Simulation summary

- AlMoV4 (#123): r²SCAN Mo-site Vzz -0.84 ×10²¹ V/m², molybdenum electric field gradient (EFG) asymmetry parameter 0.00, size of the Mo NMR quadrupolar coupling CQ 0.448 MHz, maximum molybdenum nuclear quadrupole resonance (NQR) frequency 0.135 MHz, Al-site Vzz -1.28 ×10²¹ V/m², aluminum electric field gradient (EFG) asymmetry parameter 0.00
- Ni2O5P (#62): HSE06 calculated minimum direct band gap 0.26 eV